Computed values

ordered Mg₀.₅Cd₀.₅Se (P-4m2, #115) by DFT-LDA → energy of mixing from MgSe and CdSe in the F-43m structure 1.581 meV/atom
TaAu (Pmmn, #59) by DFT (PBEsol) → volume 17 Å³ per atom
LiHBrI (Pm, #6) by r2SCAN meta-GGA → volume 28 Å³ per atom
BaCd₂AgSi (I4mm, #107) by DFT (PBEsol) → lowest optical phonon at the zone centre (negative if imaginary) 76.95 cm⁻¹, resistivity from phonons at 300 K (in the basal plane) 20.05 μΩ cm, resistivity from phonons at 300 K (along c) 13.80 μΩ cm, electron-phonon coupling constant λ 0.306, electrons' mean free path at 300 K 10.41 nm
Ga2GeSe (I-42d) by MACE-MPA-0+D3(BJ) (machine-learned potential) → shear modulus (Hill average) 19.46 GPa, Young's modulus (Hill average) 52.36 GPa, elastic constant C11 75.19 GPa, elastic constant C12 49.78 GPa, elastic constant C13 47.87 GPa, elastic constant C33 68.08 GPa
CuAu-I-type MnPd by DFT-LDA → density of states within about 0.4 eV of the Fermi level 0.646 states/eV per atom, largest spin moment on one atom 3.472 μB; vs lab value: MnPd (CuAuI type, P4/mmm): ordered moment 4.4 μB (for Mn, 298 K, neutron diffraction)
rocksalt AlP (Fm-3m, #225) by DFT-LDA → volume 16 Å³ per atom
Ca4GaSb (P4/mmm) by HSE06 hybrid DFT → density of states within about 0.2 eV of the Fermi level 0.204 states/eV per atom
Cd3Zn4S7 (R3m) by r2SCAN meta-GGA → lowest optical phonon at the zone centre (negative if imaginary) 25.76 cm⁻¹
Ag₄Sn (C2/m, #12) by HSE06 hybrid DFT → density of states within about 0.2 eV of the Fermi level 0.212 states/eV per atom
AgMgInSe3 (Cm) by DFT (PBEsol) → formation energy -0.6 eV per atom
Cs₂SrMnI₄Br₂ (I4/mmm, #139) by DFT (PBEsol) → magnetic moment 0.5 μB per atom
Ag5In (P-6m2) by PET-MAD-S 1.6 (machine-learned potential) → bulk modulus 71 GPa
CsVI₃ (P6₃/mmc, #194) by HSE06 hybrid DFT (remark: not the ground state) → formation energy -1.5 eV per atom
MnO (Cmc2₁, #36) by HSE06 hybrid DFT → largest spin moment on one atom 4.218 μB; vs lab value: MnO (rock-salt, Fm-3m): ordered moment 4.7 μB (for Mn)
PtAu₂In (P4/mmm, #123) by DFT (PBEsol) (remark: doubtful) → phonon-limited resistivity at 300 K 18 μΩ cm
EuGe2-type BaSi₂, at 4 GPa by r2SCAN meta-GGA → mean Fermi velocity 5.889 10⁵ m/s, Drude plasma energy (mean over directions) 4.004 eV, Drude plasma energy (in the basal plane) 4.309 eV, Drude plasma energy (along c) 3.311 eV, resistivity times mean free path, ρλ (mean over directions) 22.13 10⁻¹⁶ Ω m², resistivity times mean free path, ρλ (in the basal plane) 19.92 10⁻¹⁶ Ω m²
Nb₃As (Pm-3n, #223) by DFT (PBEsol) → formation energy -0.4 eV per atom
CsAgCl₂ (P4/nmm, #129) by PBEsol0 → theoretical smallest direct gap 4.562 eV
TlSnCl3 (R-3) by rVV10 → formation energy -1.2 eV per atom
In4Se3S (R3m), -1% biaxial strain in the (0001) plane by DFT-LDA → energy relative to the unstrained cell 1.520 meV/atom, mean in-plane stress, positive in tension -0.906 GPa
Sn₂SiN₄ (P2₁/m, #11) by PET-MAD-S 1.6 (machine-learned potential) → formation energy -0.2 eV per atom
Lu₂RuNi₃ (R-3m, #166) by HSE06 hybrid DFT (remark: without LO-TO splitting) → highest zone-center phonon 278 cm⁻¹
Li₂ScGaS₄ (I-4, #82) by r2SCAN meta-GGA → lowest optical phonon at the zone centre (negative if imaginary) 114.8 cm⁻¹, mean electronic relative permittivity 4.478, long-wavelength refractive index (mean over directions) 2.116, birefringence (extraordinary less ordinary index) 0.066